First-principles data

formula  symmetry  system  functional  result
O4Sn3Zn  P4mm, #99  -  rVV10  unit cell dimension a 3.909 Å; lattice constant c 9.479 Å; volumetric mass density 5.566 g/cm^3; mean nearest-neighbor separation 2.178 Å
CuMgZn  Imma, #74  +3.6% [100] uniaxial strain  DFT (LDA)  unit cell dimension a 5.087 Å; unit cell dimension b 4.945 Å; lattice constant c 6.815 Å; volumetric mass density 5.937 g/cm^3; mean nearest-neighbor separation 2.574 Å; shortest Mg–neighbor distance in the first coordination shell 2.804 Å
CGeSi2  P3m1, #156  -  DFT-PBE  unit cell dimension a 3.486 Å; lattice constant c 11.80 Å; volumetric mass density 3.765 g/cm^3; mean nearest-neighbor separation 2.069 Å
ordered Sn0.3Si0.7  I-4m2, #119  -  DFT-r2SCAN  unit cell dimension a 4.057 Å; lattice constant c 29.14 Å; volumetric mass density 3.828 g/cm^3; mean nearest-neighbor separation 2.469 Å